We ran r2SCAN on tetragonal Cr1 Si1 Y1 in P4/nmm, tetragonal (remark: not the ground state; doubtful) and found that its minimum optical phonon frequency ω_min at the Γ point (imaginary modes negative) is 77.53 cm-1.
When Sc3FeO in Pm-3m (-1.5% biaxial strain in the (111) plane, other dimensions held) is calculated with r2SCAN, the minimum optical phonon frequency ω_min at the Γ point (imaginary modes negative) is 129.8 cm-1.
When cubic V1 W1 in Fd-3m, cubic (-0.75% biaxial strain in the (111) plane) is calculated with PBEsol, the minimum optical phonon frequency ω_min at the Γ point (imaginary modes negative) is 194.3 cm-1.
We ran PET-MAD-S 1.6 (machine-learned potential) on tetragonal Al1 N3 Sc2 in I4/mmm, tetragonal and found that its minimum optical phonon frequency ω_min at the Γ point (imaginary modes negative) is 85.35 cm-1.
We ran PET-OMAD-S (machine-learned potential) on Be2Zn2SeS3 in C2 and found that its minimum optical phonon frequency ω_min at the Γ point (imaginary modes negative) is 103.8 cm-1.
When orthorhombic Rh1 Ta1 in Pmma, orthorhombic (on the lattice of MoRh) is calculated with r2SCAN (remark: doubtful: differences from other cells or methods may come from unequal k-meshes, smearings or other settings), the minimum optical phonon frequency ω_min at the Γ point (imaginary modes negative) is 29.51 cm-1.
We ran HSEsol on tetragonal Re1 Ta4 W1 in P4/mmm, tetragonal and found that its minimum optical phonon frequency ω_min at the Γ point (imaginary modes negative) is 77.20 cm-1.
We ran PBEsol on tetragonal C1 Ti6 Zn2 in P4/mmm, tetragonal and found that its minimum optical phonon frequency ω_min at the Γ point (imaginary modes negative) is 129.7 cm-1.
When BiAlSe3 in R3m is calculated with PET-OMAD-S+D3(BJ) (machine-learned potential), the minimum optical phonon frequency ω_min at the Γ point (imaginary modes negative) is 54.75 cm-1.
When hexagonal Au1 Ba1 Mg1 in P-6m2, hexagonal is calculated with r2SCAN, the minimum optical phonon frequency ω_min at the Γ point (imaginary modes negative) is 54.07 cm-1.
When YLuV2O8 in I-4 is calculated with PBEsol, the minimum optical phonon frequency ω_min at the Γ point (imaginary modes negative) is 126.0 cm-1.
When wurtzite gallium(III) nitride in P6_3mc, hexagonal (+1% biaxial strain in the (10-10) plane) is calculated with WC, the minimum optical phonon frequency ω_min at the Γ point (imaginary modes negative) is 139.0 cm-1.
We ran rVV10 on beta-PbO in Pbcm and found that its minimum optical phonon frequency ω_min at the Γ point (imaginary modes negative) is 55.81 cm-1.
We ran MACE-MPA-0 (machine-learned potential) on rhombohedral Cd2 S2 Te3 Zn3 in R3m, rhombohedral and found that its minimum optical phonon frequency ω_min at the Γ point (imaginary modes negative) is 23.85 cm-1.
We ran HSE06 on tetragonal Au2 Bi1 In2 Sb1 in P-4m2, tetragonal (+3% biaxial strain in the (001) plane) and found that its minimum optical phonon frequency ω_min at the Γ point (imaginary modes negative) is 39.88 cm-1.
When tetragonal Cu1 In3 Pd4 in P4/mmm, tetragonal is calculated with PBEsol, the minimum optical phonon frequency ω_min at the Γ point (imaginary modes negative) is 57.86 cm-1, the phonon resistivity ρ_ph perpendicular to c at room temperature is 8.559 μΩ cm, the c-axis electron-phonon resistivity at room temperature is 10.36 μΩ cm, the electron-phonon coupling constant λ is 0.327 and the electron mean free path (EMFP) at room temperature is 13.61 nm.